First-principles data

DFT-r2SCAN predicts that the SrAg$_{2}$GaGe (100) surface (I4mm, tetragonal) (t$_{film}$ = 6.7 Å) has an electronic DOS in a window of about ±0.2 eV centered on the Fermi energy of 0.495 states/eV per atom.

HISS predicts that the (101) surface of Cu2PSe4 (I-42m) (9.7 Å film) has an electronic DOS in a window of about ±0.2 eV centered on the Fermi energy of 0.557 states/eV per atom.

MGGAC predicts that the (110) surface of Zr3RhN (Cmcm) (9.4 Å film) has an electronic DOS in a window of about ±0.2 eV centered on the Fermi energy of 0.816 states/eV per atom.

HSE12s predicts that La$_{6}$In$_{2}$Al (P-62m, hexagonal) has an electronic DOS in a window of about ±0.2 eV centered on the Fermi energy of 1.097 states/eV per atom.

DFT-PBEsol gives the TaMoNiAl (110) surface (F-43m, cubic) (t$_{film}$ = 8.7 Å) an electronic DOS in a window of about ±0.2 eV centered on the Fermi energy of 0.788 states/eV per atom.

DFT-PBEsol predicts that the W$_{4}$Ni$_{9}$ (10-11) surface (R-3m, rhombohedral) (t$_{film}$ = 7.9 Å) has an electronic DOS in a window of about ±0.2 eV centered on the Fermi energy of 1.210 states/eV per atom.

DFT-HSE06 gives the (010) surface of CaNi2In2 (C2/m) (8.0 Å film) an electronic DOS in a window of about ±0.2 eV centered on the Fermi energy of 0.464 states/eV per atom.

DFT (LDA) gives the Hf$_{2}$Ta$_{3}$VC$_{6}$ (100) surface (C2/m, monoclinic) (t$_{film}$ = 14.1 Å) an electronic DOS in a window of about ±0.2 eV centered on the Fermi energy of 0.386 states/eV per atom.